First-principles data

We ran ωB97M-V/SMD//B3LYP-D4 with no outer waters on [Fe(NO₃)₂(H₂O)₄]+ in aqueous media (octahedral, sextet, ligand bound by 2 O; ligand, in any protonation state: nitrate) and found that its lowest Wiberg bond order from Fe to the ligand's O is 0.32, its highest Wiberg bond order from Fe to the ligand's O is 0.33, its lowest Wiberg bond order from Fe to water is 0.23 and its highest Wiberg bond order from Fe to water is 0.27.